Task: estimate the PBEsol on r2SCAN geometries result for an added Mg atom in a-Al2SiO5 (charge state +2, averaged over cells) (remark: not checked against measurements; a learned potential made the glass; a lower path may be missing).
Answer: Em for migration 10 Å away from the lowest-energy site 2.03 eV

Q: What does r²SCAN give for an added Sc atom in a-Si3N4 (charge state +1, averaged over cells) (remark: not checked against measurements; a learned potential made the glass; the guest binds to a flaw of the glass in some cells; a lower path may be missing)?
A: The Em for migration 10 Å away from the lowest-energy site is 4.71 eV.

Task: estimate the DD-PBE0 on r2SCAN geometries result for an added Cu atom in a-Nb2O5 (charge state +1, averaged over cells) (remark: not checked against measurements; a learned potential made the glass).
Answer: Em for migration 10 Å away from the lowest-energy site 0.82 eV

Task: estimate the DD-PBE0 on r2SCAN geometries result for an added Na atom in a-Al2O3 (charge state +1, averaged over cells) (remark: not checked against measurements; a learned potential made the glass; a lower path may be missing).
Answer: Em for migration 10 Å away from the lowest-energy site 2.84 eV